- MgZrN2 (space group I41/amd): DFT-PBEsol average volume per atom 11 Å³ per atom
- CrAlMgO₄ (space group P4̄m2): r²SCANh average volume per atom 10 Å³ per atom
- Ta₄Co₂O₁₃ (space group C2/m): r²SCAN+U average volume per atom 13 Å³ per atom
- CdMg₃S₄ (space group R3̄m): hybrid DFT (HSE06) magnetic moment 0.0 Bohr magnetons per atom
- Cs2CaMgBi2 (space group Ibam): r²SCAN+rVV10 magnetic moment 0.0 Bohr magnetons per atom
- CsVTcO5 (space group P21/m): r²SCAN+U mass per unit volume 4.96 g/cm^3, energy relative to competing phases 64 meV/atom
- Th2AgAuIn2 (space group P63mc): DFT (r2SCAN) formation energy -0.5 eV per atom
- Ni₄Co₉Fe₂Gd₃ (space group P6/mmm): DFT (r2SCAN) magnetic moment 0.0 Bohr magnetons per atom
- PtNa₂Se₂ (space group Cmc2₁): vdW-DF-cx calculated energy gap 0.8 eV
- Ir₂CoS₄ (space group Fd3̄m): DFT (r2SCAN) mass per unit volume 7.86 g/cm^3, energy relative to competing phases -10 meV/atom, cohesive energy (E_coh) 4.91 eV per atom
- AlMg₃Gd₂ (space group R3̄m): DFT (r2SCAN) mass per unit volume 4.66 g/cm^3, cohesive energy (E_coh) 3.00 eV per atom, Fermi-level density of states 0.61 per eV per atom
- chalcopyrite FeAgSe₂: DFT (r2SCAN) site magnetic moment (max.) 3.45 μ_B, Js 0.00 T, FM stabilisation energy against the most favourable competing order -432 meV per magnetic atom
- Be₃N₂ (beryllium nitride) (space group R3̄c): DFT-PBE formation energy -0.8 eV per atom [measured: Be3N2 (α, Ia-3): formation enthalpy = -588.3 kJ/mol (single crystal, 298.15 K, reaction calorimetry)]
- B20 cobalt monogermanide (space group P2₁3): DFT (r2SCAN) average volume per atom 12 Å³ per atom
- MoRe5B2 (space group Cm), no spin: DFT (r2SCAN) formation energy -0.2 eV per atom
- tetragonal strontium magnesium molybdate: DFT-PBE magnetic moment 0.0 Bohr magnetons per atom
- Li₂IBr (space group R3): DFT-PBE magnetic moment 0.0 Bohr magnetons per atom
- NiGeAs (space group Pmn2₁): DFT (r2SCAN) formation energy -0.2 eV per atom
- Na3Mn2O2S2 (space group C2): DFT (r2SCAN) site magnetic moment (max.) 3.59 μ_B, Js 0.00 T, FM stabilisation energy against the most favourable competing order -89 meV per magnetic atom
- Lu2Cr2O7 (space group I41/a), double counting: following, kelvin: 300: PBEsol+DMFT at 300 K smaller of the magnetic-ion shares of the valence and conduction band edge states in DMFT, taken as 0 when no gap exists or a wide band sets it 0.0 %
- V₂LiO₄ (space group P4₁): r²SCAN+U magnetic moment 0.4 Bohr magnetons per atom
- SnRa₂K₄As₄ (space group Pna2₁): r²SCAN+rVV10 magnetic moment 0.0 Bohr magnetons per atom
- Ta3Os5 (space group I4/mmm): DFT-PBE mass per unit volume 19.77 g/cm^3, energy relative to competing phases 104 meV/atom, cohesive energy (E_coh) 8.40 eV per atom, Fermi-level density of states 1.13 per eV per atom
- Ir₂Ni₂MoW (space group P2₁/m): DFT (LDA) magnetic moment 0.0 Bohr magnetons per atom